{"formula": "crystalline silicon (Fd-3m) doped to 1.5×10²¹ cm⁻³ with substitutional titanium (3.12 atomic percent)", "case": "periodically doped with neutral impurities, r2SCAN cell parameters from before doping, excluding SOC", "xc": "DFT-r2SCAN", "remark": "not checked against measurements", "no. of free carriers per dopant (host conduction or valence band)": 0.00}
{"formula": "Ce-substituted cubic SrTiO3 (Pm-3m) ([Ce] = 6.2×10²⁰ cm⁻³, 3.7% of Ti sites)", "case": "periodically doped with neutral impurities, r2SCAN cell parameters from before doping, excluding SOC", "xc": "TASK on r2SCAN geometries", "remark": "not checked against measurements; forms that distort the whole host were lower", "no. of free carriers per dopant (host conduction or valence band)": 0.00}
{"formula": "β-Ga2O3 (C2/m) with Se on 4.17% of the Ga sites (1.6×10²¹ cm⁻³)", "case": "periodic array of neutral dopants, site beside 4 O, at the undoped r2SCAN lattice, site symmetry m, no spin-orbit coupling", "xc": "HSE06 on r2SCAN geometries", "remark": "not checked against measurements; another form is close in energy, and other methods may prefer it; one dopant per cell can't show mixed charge states", "no. of free carriers per dopant (host conduction or valence band)": 0.00}
{"formula": "β polymorph of Ga₂O₃ (C2/m) with 6.3×10²⁰ lead atoms per cm³ in place of 1.67% of its gallium atoms", "case": "periodic array of neutral dopants, site beside 6 O, at the undoped r2SCAN lattice, site symmetry m, no spin-orbit coupling", "xc": "DFT-r2SCAN", "remark": "not checked against measurements; another form is close in energy, and other methods may prefer it; one dopant per cell can't show mixed charge states", "no. of free carriers per dopant (host conduction or valence band)": 0.00}
{"formula": "O-doped AlP (F-43m, 3.8×10²⁰ cm⁻³, 1.56% of P sites substituted)", "case": "periodic doping, neutral charge state, lattice vectors held at pristine r2SCAN values, 3m symmetry at the dopant, SOC off", "xc": "TASK on r2SCAN geometries", "remark": "not checked against measurements; one dopant per cell can't show mixed charge states", "no. of free carriers per dopant (host conduction or valence band)": 0.00}
{"formula": "rutile GeO2 (P42/mnm) with W/(W+Ge) = 6.25% (2.2×10²¹ cm⁻³)", "case": "periodic neutral dopants, r2SCAN lattice of the undoped material, dopant site symmetry mmm, SOC not included", "xc": "LAK on r2SCAN geometries", "remark": "not checked against measurements; another form is close in energy, and other methods may prefer it; one dopant per cell can't show mixed charge states", "no. of free carriers per dopant (host conduction or valence band)": 0.00}
{"formula": "rutile GeO2 (P42/mnm) doped with Si on 2.08% of the Ge sites (7.5×10²⁰ cm⁻³)", "case": "periodically doped with neutral impurities, r2SCAN cell parameters from before doping, excluding SOC", "xc": "DFT-r2SCAN", "remark": "not checked against measurements", "no. of free carriers per dopant (host conduction or valence band)": 0.00}
{"formula": "hafnium-doped anatase TiO2 (I41/amd), 6.25% Ti-site substitution, 1.8×10²¹ cm⁻³", "case": "periodically doped with neutral impurities, r2SCAN cell parameters from before doping, excluding SOC", "xc": "LAK on r2SCAN geometries", "remark": "not checked against measurements", "no. of free carriers per dopant (host conduction or valence band)": 0.00}